First-principles data

Within PBEsol, Y3Sb2Se (P-3m1) (remark: without LO-TO splitting) is found to have a maximum zone-center phonon frequency (no LO-TO splitting) of 188 cm⁻¹.

Bi₄S₂TeSeCl₄ (Cm) was studied in HSE06+D3, where its calculated energy gap equals 1.8 eV.

Sn_In in La₃RhIn₃Si₂ (P31m) (1 out of 9) was studied in r2SCAN, where its lattice parameter along the a axis equals 7.474 Å, its length of lattice vector c equals 4.498 Å, its ⟨d_NN⟩ (dopant site, 12-fold coordination) equals 3.215 Å and its change in cell volume per atom equals -0.040 %.

Within MS1, Cd₂SnSiP₄ (I4̄) (remark: doubtful: it includes the strain energy of another functional's geometry) is found to have an enthalpy of formation of -0.1 eV/atom.

Within r2SCAN+SOC, Ta_Hf in HfZrV₄ (F4̄3m) (1 out of 4) is found to have a substitutional energy of -0.4 eV.

The (010) surface of Y4Co4Ga (C2/m) (6.0 Å film) was studied in HISS (remark: doubtful: it includes the strain energy of another functional's geometry), where its surface energy σ equals 0.3 J/m2.

Within MACE-MPA-0 (machine-learned potential), Tl_Al (site 2 of 3) in Y₂MnPt₃Al₄ (C222) (1 out of 12) is found to have a substitutional energy of 2.0 eV.

NiAl₇ (Fm3̄m) was studied in PBEsol+DMFT, where its maximum long-time d-shell magnetic moment in the paramagnetic phase equals 0.047 μB and its maximum instantaneous local moment of a d shell equals 0.978 μB.

V_Zr⁰ (14-fold site) in ScZr₂Fe (P4mm) (32 atoms per supercell) was studied in HSE06, where its DOS near E_F (about ±0.4 eV) equals 0.612 states/eV per atom.

Pd_Zn in ilmenite-type ZnTiO₃ (R3̄) (1 out of 8) was studied in r2SCAN, where its net magnetic moment of the simulation cell (spin only) equals 2 μB and its largest on-site spin moment equals 1.294 μB.

Within HSE06, Na substituting for K in Fr2KAlCl6 (Fm-3m) (1 in 4) (remark: doubtful: it includes the strain energy of another functional's geometry) is found to have a substitutional energy of 0.5 eV.

Within PET-OMAD-S (machine-learned potential), Hf2CuSi4 (Cmcm) is found to have a volume per atom of 15 A^3/atom.